Q: What does HSE06 ΔSCF on r2SCAN+rVV10 geometries give for a surface Si atom (bonded to Si, and to 3 F of the adsorbate; 2.3 Å above the adsorbate-free surface's top heavy atom) beside reacted ClF3 (split into Cl (on Si) and 3 × F (on Si)) on Si(110):H with a single H on every topmost Si atom (at a coverage of 0.80/nm²) (remark: other products may be lower)?
A: The core-level Si 2p3/2 binding energy (from the vacuum level of the adsorbate-free surface, calibrated to one measured line) is 107.57 eV and the core-level Si 2p3/2 binding-energy shift (relative to the substrate's own line) is 3.62 eV.

Q: What does PBEsol ΔSCF on r2SCAN+rVV10 geometries give for a surface Si atom (bonded to 4 Ti and Si, and to Ta of the adsorbate; 0.1 Å above the adsorbate-free surface's top heavy atom) beside intact adsorbed Ta(NtBu)(NEt2)3 on clean C54-TiSi2(001) slab (at a coverage of 0.64/nm²) (remark: its lab check passed, but had no case like this; the thin slab distorts; the surface is metastable, as it has a lower form; partly dissociated, with a bond stretched by over 18%; at best metastable, as a reacted form is lower; a bond of the surface opens)?
A: The core-level Si 2p3/2 binding energy (from the Fermi level, calibrated to one measured line) is 98.87 eV and the core-level Si 2p3/2 binding-energy shift (relative to the substrate's own line) is -0.28 eV.

Task: estimate the PBEsol ΔSCF on r2SCAN+rVV10 geometries result for a Si atom (in Cl2HSi; bonded to H and 2 Cl, and to P of the surface) of reacted SiHCl3 (split into Cl2HSi (on P) and Cl (on In)) on bare InP(110) (coverage 0.68 per nm²) (remark: its lab check passed, but had no case like this; other products may be lower).
Answer: core-level Si 2p3/2 binding energy (from the vacuum level of the adsorbate-free surface, calibrated to one measured line) 107.08 eV

Task: estimate the RPBE ΔSCF on r2SCAN+rVV10 geometries result for a Si atom (bonded to 3 H and Si, and to N of the surface) of intact adsorbed Si2H6 on distorted, bare (100) slab of cubic TaN (at a coverage of 0.65/nm²) (remark: its lab check passed, but had no case like this; the thin slab distorts; the surface is metastable, as it has a lower form; the slab is probably too thin, so it may be 0.4 eV off; at best metastable, as a reacted form is lower).
Answer: core-level Si 2p3/2 binding energy (from the Fermi level, calibrated to one measured line) 101.21 eV

Q: What does r2SCAN ΔSCF on r2SCAN+rVV10 geometries give for a surface Si atom (bonded to 3 N, and to Cl of the adsorbate; 0.4 Å above the adsorbate-free surface's top heavy atom; Si-N 1.68 to 1.73 Å, Si-adsorbate Cl 2.20 Å) beside reacted ZrCl4 (split into Cl2Zr (on N and Si) and 2 × Cl (on Si)) on bare β-Si3N4(10-10) (coverage 0.76 per nm²) (remark: its lab check passed, but had no case like this; other products may be lower)?
A: The core-level Si 2p3/2 binding energy (from the vacuum level of the adsorbate-free surface, calibrated to one measured line) is 108.60 eV, the core-level Si 2p3/2 binding-energy shift (relative to the substrate's own line) is 1.21 eV, the initial-state part of the Si 2p3/2 shift (relative to the substrate's own line) is 1.22 eV and the final-state (screening) part of the Si 2p3/2 shift (relative to the substrate's own line) is -0.01 eV.

Task: estimate the r2SCAN ΔSCF on r2SCAN+rVV10 geometries result for a Si atom (in SiH2; bonded to 2 H, and to N of the surface) of the adsorbed product of the step SiH3* → SiH2* + H* (earlier: SiH3(NiPr2) dissociates at its bond to NiPr2) on clean TiN(100) slab (at a coverage of 0.86/nm²) (remark: its lab check passed, but had no case like this; the product may have lower forms).
Answer: core-level Si 2p3/2 binding energy (from the Fermi level, calibrated to one measured line) 100.50 eV

Task: estimate the PBEsol ΔSCF on r2SCAN+rVV10 geometries result for a surface Si atom (bonded to 3 Ge, and to C of the adsorbate; 0.4 Å below the adsorbate-free surface's top heavy atom) beside reacted GaMe3 (split into C2H6Ga (on Ge) and CH3 (on Si)) on bare Si0.5Ge0.5(100), with buckled dimers (p(2×2)) (coverage 0.82 per nm²) (remark: its lab check passed, but had no case like this; one random arrangement of the alloy; other products may be lower).
Answer: core-level Si 2p3/2 binding energy (from the vacuum level of the adsorbate-free surface, calibrated to one measured line) 104.39 eV and core-level Si 2p3/2 binding-energy shift (relative to the substrate's own line) 0.09 eV

Q: What does PBEsol ΔSCF on r2SCAN+rVV10 geometries give for a Si atom (in Cl2HSi; bonded to H and 2 Cl, and to As of the surface) of reacted SiHCl3 (split into Cl2HSi (on As) and Cl (on Ga)) on clean GaAs(110) slab (at a coverage of 0.74/nm²) (remark: its lab check passed, but had no case like this; other products may be lower)?
A: The core-level Si 2p3/2 binding energy (from the vacuum level of the adsorbate-free surface, calibrated to one measured line) is 106.84 eV.

Task: estimate the HSE06 ΔSCF on r2SCAN+rVV10 geometries result for a Si atom (in a molecule with no bond to the surface; bonded to 3 H and N; one of 3 alike) of intact adsorbed trisilylamine on non-crystalline Al2O3 carrying 7.2 OH per nm² of surface (at a coverage of 0.90/nm²) (remark: its lab check passed, but had no case like this; one small patch, and a learned potential made the glass; the surface is metastable, as it has a lower form).
Answer: core-level Si 2p3/2 binding energy (from the vacuum level of the adsorbate-free surface, calibrated to one measured line) 105.86 eV

Task: estimate the HSE06 ΔSCF on r2SCAN+rVV10 geometries result for a Si atom (in I3Si; bonded to 3 I, and to O of the surface) of reacted SiI4 (split into I3Si (on Hf and O) and I (on Hf)) on bare monoclinic HfO2(-111) (coverage 0.76 per nm²) (remark: its lab check passed, but had no case like this; other products may be lower).
Answer: core-level Si 2p3/2 binding energy (from the vacuum level of the adsorbate-free surface, calibrated to one measured line) 108.23 eV

Q: What does PBEsol ΔSCF on r2SCAN+rVV10 geometries give for a Si atom (in SiH3; bonded to 3 H, and to 3 Ta of the surface; one of 2 alike) of the adsorbed product of the step Si2H6 → SiH3* + SiH3* on bare (110)-oriented tantalum surface (at a coverage of 0.81/nm²) (remark: its lab check passed, but had no case like this; the product may have lower forms)?
A: The core-level Si 2p3/2 binding energy (from the Fermi level, calibrated to one measured line) is 99.54 eV.

Task: estimate the PBEsol ΔSCF on r2SCAN+rVV10 geometries result for a Si atom (bonded to 4 Cl, and to O of the surface) of intact adsorbed SiCl4 on bare m-ZrO2(-111) surface (at a coverage of 0.75/nm²) (remark: its lab check passed, but had no case like this; at best metastable, as a reacted form is lower).
Answer: core-level Si 2p3/2 binding energy (from the vacuum level of the adsorbate-free surface, calibrated to one measured line) 107.91 eV

Task: estimate the RPBE ΔSCF on r2SCAN+rVV10 geometries result for a surface Si atom (bonded to 3 Co and 2 Si, and to I and Hf of the adsorbate; level with the adsorbate-free surface's top heavy atom; one of 2 alike) beside intact adsorbed HfI4 on bare CoSi2(111), ending in a Si-Co-Si trilayer (coverage 0.91 per nm²) (remark: its lab check passed, but had no case like this; at best metastable, as a reacted form is lower).
Answer: core-level Si 2p3/2 binding energy (from the Fermi level, calibrated to one measured line) 99.17 eV and core-level Si 2p3/2 binding-energy shift (relative to the substrate's own line) -0.32 eV

Q: What does PBEsol ΔSCF on r2SCAN+rVV10 geometries give for a Si atom (in SiH3; bonded to 3 H, and to 3 Cu of the surface) of the adsorbed product of the step SiH3(NiPr2) → SiH3* + NiPr2* on bare (111)-oriented copper surface (at a coverage of 1.14/nm²) (remark: its lab check passed, but had no case like this; the product may have lower forms)?
A: The core-level Si 2p3/2 binding energy (from the Fermi level, calibrated to one measured line) is 99.71 eV.

Q: What does PBEsol ΔSCF on r2SCAN+rVV10 geometries give for a Si atom (in C4H13N2O3Si; bonded to H and 2 N, and to O of the surface) of the adsorbed product of the step O-SiH(NMe2)2* + O3 → O-SiH(NMe2)(NMeCH2-OOOH)* (earlier: SiH(NMe2)3 binds at O-H and loses NMe2 as HNMe2) on SiO2(101) (α-cristobalite, single SiOH: 4.9 nm⁻²) (at a coverage of 0.61/nm²) (remark: its lab check passed, but had no case like this; the product may have lower forms)?
A: The core-level Si 2p3/2 binding energy (from the vacuum level of the adsorbate-free surface, calibrated to one measured line) is 107.32 eV and the core-level Si 2p3/2 binding-energy shift (relative to the substrate's own line) is -1.08 eV.

Task: estimate the r2SCAN ΔSCF on r2SCAN+rVV10 geometries result for a surface Si atom (bonded to 3 C, and to S of the adsorbate; 0.1 Å above the adsorbate-free surface's top heavy atom) beside reacted H2S (split into SH (on Si) and H (on C)) on bare 4H-polytype SiC(11-20) (at a coverage of 0.93/nm²) (remark: its lab check passed, but had no case like this; other products may be lower).
Answer: core-level Si 2p3/2 binding energy (from the vacuum level of the adsorbate-free surface, calibrated to one measured line) 105.51 eV, core-level Si 2p3/2 binding-energy shift (relative to the substrate's own line) -0.02 eV, initial-state part of the Si 2p3/2 shift (relative to the substrate's own line) -0.22 eV and final-state (screening) part of the Si 2p3/2 shift (relative to the substrate's own line) 0.20 eV